Relaxed structures from a DFT study of these cases:
- the step along [011] on the (100) surface of Co (Fm-3m); unreconstructed, one layer high, from the vicinal (7 -1 1) surface with terraces 8.6 Å wide
- the (7 -1 1) surface of Co (Fm-3m); unreconstructed, vicinal to (100)

They can include metastable forms, forms that only their symmetry keeps from distorting, and reference structures, such as a clean host or a free molecule. Many lattices were held, and may come from another functional.

A slab (36 Co atoms, net moment 59.6 μB), relaxed in PBEsol:
36
Lattice="2.4482 0 0 1.2241 8.7419 0 0 0 29" pbc="T T F"
Co 1.224 1.747 6.13
Co 1.224 4.089 6.556
Co 1.224 6.508 7.032
Co 2.448 0.156 7.435
Co 2.448 2.574 7.964
Co 2.448 4.977 8.425
Co 2.448 7.371 8.91
Co 1.224 1.008 9.39
Co 1.224 3.428 9.921
Co 1.224 5.827 10.376
Co 1.224 8.224 10.86
Co 2.448 1.878 11.34
Co 2.448 4.288 11.84
Co 2.448 6.683 12.316
Co 1.224 0.342 12.801
Co 1.224 2.738 13.28
Co 1.224 5.143 13.781
Co 1.224 7.542 14.258
Co 2.448 1.2 14.742
Co 2.448 3.599 15.219
Co 2.448 6.004 15.72
Co 2.448 8.4 16.199
Co 1.224 2.059 16.684
Co 1.224 4.454 17.16
Co 1.224 6.864 17.66
Co 2.448 0.518 18.14
Co 2.448 2.914 18.624
Co 2.448 5.314 19.079
Co 2.448 7.734 19.61
Co 1.224 1.371 20.09
Co 1.224 3.765 20.575
Co 1.224 6.168 21.036
Co 1.224 8.585 21.565
Co 2.448 2.234 21.968
Co 2.448 4.652 22.444
Co 2.448 6.995 22.87

A slab (26 Co atoms, net moment 43.4 μB), relaxed in PBEsol:
26
Lattice="2.4482 0 0 1.2241 8.7419 0 0 0 24.1" pbc="T T F"
Co 2.448 4.993 6.11
Co 2.448 7.343 6.524
Co 1.224 1.024 7.006
Co 1.224 3.409 7.42
Co 1.224 5.832 7.937
Co 1.224 8.231 8.391
Co 2.448 1.882 8.888
Co 2.448 4.267 9.371
Co 2.448 6.684 9.893
Co 1.224 0.341 10.35
Co 1.224 2.739 10.838
Co 1.224 5.14 11.324
Co 1.224 7.544 11.813
Co 2.448 1.198 12.287
Co 2.448 3.602 12.776
Co 2.448 6.002 13.262
Co 2.448 8.401 13.75
Co 1.224 2.058 14.207
Co 1.224 4.475 14.729
Co 1.224 6.86 15.212
Co 2.448 0.511 15.709
Co 2.448 2.91 16.163
Co 2.448 5.333 16.68
Co 2.448 7.718 17.094
Co 1.224 1.399 17.576
Co 1.224 3.748 17.99
